Calculated properties

compound  space group  functional  enthalpy of formation [eV per atom]
Ga2O4Pb  Ama2  r2SCAN+rVV10  -1.87
AuCdLa  P-62m  r2SCAN meta-GGA  -0.74
B2ReY  Pnma  r2SCAN meta-GGA  -0.58
K2Mo4O11  R-3c  r2SCAN meta-GGA  -2.10
Li3CdGaS4  I-4  HSEsol  -1.01
AlCoLaO6Y  P2_1  r2SCAN+U  -3.12
Al2B3O10V2  P321  DFT (PBE)  -2.46
AuF7V  Pm  r2SCAN+U  -2.15
La2S5Sn  Pbam  r2SCAN+rVV10  -1.82
K2ZnSiTe4  C2  r2SCAN meta-GGA  -0.73
Cs2I6Tc  P-3m1  r2SCAN+rVV10  -0.96
CaF6Fe  P-1  r2SCAN+U  -2.90